Simulation summary

Q: What does optB88-vdW//rev-vdW-DF2 give for scission of chemisorbed RuCl(CO)2 into adsorbed RuCl(CO) and adsorbed CO on CsCl-type RuSi(110) with Ru/Si termination (remark: the same calculation in rev-vdW-DF2 missed its lab check)?
A: The Ea from the adsorbed reactant is 0.77 eV.

Task: estimate the rev-vdW-DF2 result for the CH2CHCH2* → CH2CH* + CH2* step on the Si-terminated PtSi(011) surface, indexed with b < a < c (remark: this method missed its lab check).
Answer: Ea from the adsorbed reactant 2.09 eV

Task: estimate the optB88-vdW//rev-vdW-DF2 result for the reaction Al(CH3CH(CH2)CH3)2* → Al(CH3CH(CH2)CH3)* + CH3CH(CH2)CH3* on Al-terminated Al3Ta(110) (remark: the same calculation in rev-vdW-DF2 missed its lab check; only an estimate, as no saddle converged).
Answer: Ea from the adsorbed reactant 0.22 eV

Q: What does rev-vdW-DF2 give for the reaction SiH4* → SiH3* + H* on Si-terminated hexagonal MoSi2(10-11) (remark: this method missed its lab check; the saddle is mainly another motion than the bond's breaking)?
A: The Ea from the adsorbed reactant is 0.27 eV and the energy of the activated complex relative to the reactant in the gas phase is 0.04 eV.

Task: estimate the r²SCAN+rVV10//rev-vdW-DF2 result for *BHF → *BH + *F over Ir(111) (remark: the same calculation in rev-vdW-DF2 missed its lab check; only an estimate, as no saddle converged).
Answer: Ea from the adsorbed reactant 0.78 eV

Task: estimate the RPBE//rev-vdW-DF2 result for the elementary step AlH(N(CH3)3)* → AlH* + N(CH3)3* over the Al/Rh-terminated RhAl(110) slab (remark: further bonds break past the saddle).
Answer: Ea from the adsorbed reactant 1.15 eV

Q: What does optB88-vdW//rev-vdW-DF2 give for the reaction Ru(PhEt)(chd)* → Ru(chd)* + PhEt* on Ru(0001) precovered with 0.6 PhEt per nm² (1.59 nm² cell, PhEt: ethylbenzene, chd: 1,3-cyclohexadiene) (remark: the same calculation in rev-vdW-DF2 missed its lab check on clean surfaces' barriers; DFT didn't follow the whole path)?
A: The Ea from the adsorbed reactant is 0.97 eV.

Q: What does RPBE//rev-vdW-DF2 give for scission of a ring bond in cyclo[CCCH(O)CCHCH]*, yielding CCHCHCCCHO*, on Mo(111)?
A: The Ea from the adsorbed reactant is 0.30 eV.

Q: What does r²SCAN+rVV10//rev-vdW-DF2 give for *SiCl3 → *SiCl2 + *Cl over Rh(111) (remark: the same calculation in rev-vdW-DF2 missed its lab check; the slab's lower magnetic state isn't used)?
A: The Ea from the adsorbed reactant is 0.08 eV.

Q: What does RPBE//rev-vdW-DF2 give for *CHCHCCHCHC → *CCHCHCCHC + *H over Ni(111)?
A: The Ea from the adsorbed reactant is 0.54 eV.

Task: estimate the optB88-vdW//rev-vdW-DF2 result for cyclo[CCCHCHCH]* to CCHCHCHC* over Si-terminated TaSi2(10-12) (remark: the same calculation in rev-vdW-DF2 missed its lab check; the surface itself rearranges).
Answer: Ea from the adsorbed reactant 1.11 eV

Task: estimate the r²SCAN+rVV10//rev-vdW-DF2 result for the reaction Ti(CH3CH(CH3)O)N* → Ti(CH3CH(CH3)O)* + N* on N/Ti-terminated TiN(100) (remark: the same calculation in rev-vdW-DF2 missed its lab check).
Answer: Ea from the adsorbed reactant 3.47 eV

Q: What does optB88-vdW//rev-vdW-DF2 give for the reaction SiCl3F* → SiCl2F* + Cl* on Si-terminated NbSi2(10-12) (remark: the same calculation in rev-vdW-DF2 missed its lab check)?
A: The Ea from the adsorbed reactant is 0.57 eV and the energy of the activated complex relative to the reactant in the gas phase is 0.08 eV.

Task: estimate the RPBE//rev-vdW-DF2 result for the reaction Ir(cyclo[CCH2CH2CHCHCH2CH2CH])* → Ir* + cyclo[CCH2CH2CHCHCH2CH2CH]* on Si-terminated IrSi(011) (axes b < a < c) (remark: only an estimate, as no saddle converged; the top lies below the separated reactants or products).
Answer: Ea from the adsorbed reactant 1.18 eV

Task: estimate the RPBE//rev-vdW-DF2 result for HN(CH3)2* → N(CH3)2* + H* on the Mo/N-terminated β-Mo2N(001) surface.
Answer: Ea from the adsorbed reactant 1.20 eV and energy of the activated complex relative to the reactant in the gas phase 0.65 eV

Q: What does rev-vdW-DF2 give for the reaction CH* → C* + H* on Ni/Si-terminated NiSi(010) (axes b < a < c) (remark: this method missed its lab check)?
A: The Ea from the adsorbed reactant is 0.96 eV.

Task: estimate the r²SCAN+rVV10//rev-vdW-DF2 result for the reaction Ta((CH3)3CN)(NH)* → Ta((CH3)3CN)N* + H* on N-terminated ε-TaN(10-11) (remark: the same calculation in rev-vdW-DF2 missed its lab check).
Answer: Ea from the adsorbed reactant 0.99 eV

Task: estimate the RPBE//rev-vdW-DF2 result for the surface reaction SiFI* → SiF* + I* on the Ni-terminated δ-Ni2Si(100) surface (axes b < a < c) (remark: an adsorbate has partly split; the saddle is mainly another motion than the bond's breaking).
Answer: Ea from the adsorbed reactant 0.27 eV

Q: What does optB88-vdW//rev-vdW-DF2 give for the surface reaction Ti(CH3)2_ads → Ti(CH3)_ads + CH3_ads on Al3Ti(110), Al termination (remark: the same calculation in rev-vdW-DF2 missed its lab check)?
A: The Ea from the adsorbed reactant is 1.04 eV.

Task: estimate the RPBE//rev-vdW-DF2 result for the reaction CH2C(O)CHCC* → CH2CCHCC* + O* on Sc/Si-terminated ScSi(010) (axes c < a < b).
Answer: Ea from the adsorbed reactant 1.56 eV

Q: What does RPBE//rev-vdW-DF2 give for the decomposition of chemisorbed or physisorbed CH3NCH2 to surface-bound CH2NCH2 and H on Hf/N-terminated HfN(100) (remark: the program warned about an electronic state)?
A: The Ea from the adsorbed reactant is 0.75 eV and the energy of the activated complex relative to the reactant in the gas phase is -0.59 eV.

Task: estimate the rev-vdW-DF2 result for surface decomposition of SiBr2N(CH3)2* to SiBrN(CH3)2* + Br* on the Si termination of tetragonal-phase WSi2(112) (remark: this method missed its lab check).
Answer: Ea from the adsorbed reactant 0.11 eV

Q: What does RPBE//rev-vdW-DF2 give for CH2C(ads) → CH2(ads) + C(ads) on W(110)?
A: The Ea from the adsorbed reactant is 1.23 eV.

Task: estimate the rev-vdW-DF2 result for CH3C(N)NCH(CH)CH2* → CH3C(N)N* + CH2CHCH* on Al/Co-terminated CoAl(110) (remark: this method missed its lab check).
Answer: Ea from the adsorbed reactant 0.64 eV

Q: What does RPBE//rev-vdW-DF2 give for the reaction SiClI3* → SiI3* + Cl* on Si-terminated Mo3Si(110) (remark: only an estimate, as no saddle converged; further bonds break past the saddle)?
A: The Ea from the adsorbed reactant is 0.91 eV and the energy of the activated complex relative to the reactant in the gas phase is 0.08 eV.

Q: What does RPBE//rev-vdW-DF2 give for the reaction Ni(tmeda)(C2H5)Cl* → Ni(tmeda)(C2H4)Cl* + H* on Al/Ni-terminated NiAl(110) (tmeda: tetramethylethylenediamine)?
A: The Ea from the adsorbed reactant is 1.73 eV.

Q: What does RPBE//rev-vdW-DF2 give for *Al(N(CH3)2)2Cl → *Al(N(CH3)2)2 + *Cl on γ-TiAl(110) (Al-terminated)?
A: The Ea from the adsorbed reactant is 0.38 eV and the energy of the activated complex relative to the reactant in the gas phase is -1.02 eV.